Calculated properties

monoclinic Sr2VO(AsO4)2 (space group Cc) | r²SCAN+U | elastic modulus c11: 190 GPa | elastic modulus c12: 56.8 GPa | elastic modulus c13: 72.1 GPa | elastic modulus c22: 195 GPa | elastic modulus c23: 60.2 GPa | elastic modulus c33: 113 GPa
Cu3Mn4S8 (space group Cm) | r²SCAN | elastic modulus c11: 105 GPa | elastic modulus c12: 44.3 GPa | elastic modulus c13: 48.9 GPa | elastic modulus c22: 136 GPa | elastic modulus c23: 42.8 GPa | elastic modulus c33: 117 GPa
rhombohedral YZn9In2 (space group R-3m) | r²SCAN (remark: elastically unstable) | elastic modulus c11: 82.6 GPa | elastic modulus c12: 97.1 GPa | elastic modulus c13: 45.8 GPa | elastic modulus c33: 154 GPa | elastic modulus c44: 16.7 GPa | elastic modulus c14: 27.3 GPa
trigonal Sn3Se2S (space group P-3m1) | r²SCAN+rVV10 | elastic modulus c11: 99.2 GPa | elastic modulus c12: 28.8 GPa | elastic modulus c13: 44.0 GPa | elastic modulus c33: 83.1 GPa | elastic modulus c44: 51.5 GPa | elastic modulus c14: 22.3 GPa
HfCoAl5 (space group P4/mmm) | r²SCAN | elastic modulus c11: 256 GPa | elastic modulus c12: 43.4 GPa | elastic modulus c13: 63.6 GPa | elastic modulus c33: 262 GPa | elastic modulus c44: 77.0 GPa | elastic modulus c66: 80.1 GPa
triclinic C7H9AgF4O4S2 (space group P-1) | r²SCAN+rVV10 | elastic modulus c11: 24.4 GPa | elastic modulus c12: 11.6 GPa | elastic modulus c13: 15.6 GPa | elastic modulus c22: 22.7 GPa | elastic modulus c23: 11.9 GPa | elastic modulus c33: 32.7 GPa
orthorhombic Nb6Mo5Pd (space group Immm) | r²SCAN | elastic modulus c44: 64.9 GPa | elastic modulus c55: 126 GPa | elastic modulus c66: 67.7 GPa
hexagonal Zr6CoGe2 (space group P-62m) | r²SCAN | elastic modulus c11: 199 GPa | elastic modulus c12: 71.9 GPa | elastic modulus c13: 106 GPa | elastic modulus c33: 144 GPa | elastic modulus c44: 67.9 GPa
monoclinic Y4PtBi (space group P21/m) | r²SCAN | elastic modulus c46: -5.3 GPa
triclinic NiRe2O8·4H2O (space group P-1) | r²SCAN+U+rVV10 | elastic modulus c11: 43.5 GPa | elastic modulus c12: 21.4 GPa | elastic modulus c13: 22.5 GPa | elastic modulus c22: 29.9 GPa | elastic modulus c23: 14.8 GPa | elastic modulus c33: 45.4 GPa
trigonal CaRuIrP2 (space group P3221) | r²SCAN | elastic modulus c11: 218 GPa | elastic modulus c12: 115 GPa | elastic modulus c13: 110 GPa | elastic modulus c33: 239 GPa | elastic modulus c44: 69.1 GPa | elastic modulus c14: 1.3 GPa
ZnAlPSe (space group R3m) | r²SCAN | elastic modulus c11: 140 GPa | elastic modulus c12: 49.7 GPa | elastic modulus c13: 41.1 GPa | elastic modulus c33: 151 GPa | elastic modulus c44: 35.7 GPa | elastic modulus c14: -12.8 GPa
monoclinic SrCuIrO6 (space group C2) | r²SCAN | elastic modulus c11: 164 GPa | elastic modulus c12: 76.8 GPa | elastic modulus c13: 60.9 GPa | elastic modulus c22: 177 GPa | elastic modulus c23: 54.6 GPa | elastic modulus c33: 99.2 GPa
monoclinic copper nickel tin sulfide (Cu2NiSnS4) (space group C2) | r²SCAN | elastic modulus c11: 114 GPa | elastic modulus c12: 58.9 GPa | elastic modulus c13: 47.3 GPa | elastic modulus c22: 95.4 GPa | elastic modulus c23: 69.6 GPa | elastic modulus c33: 124 GPa
triclinic Ba2MoF7 (space group P1) | r²SCAN+U | elastic modulus c45: 0.2 GPa | elastic modulus c46: -0.2 GPa | elastic modulus c56: -2.1 GPa
tetragonal LaYNi2B2N2 (space group P4mm) | r²SCAN | elastic modulus c11: 258 GPa | elastic modulus c12: 142 GPa | elastic modulus c13: 119 GPa | elastic modulus c33: 277 GPa | elastic modulus c44: 89.1 GPa | elastic modulus c66: 129 GPa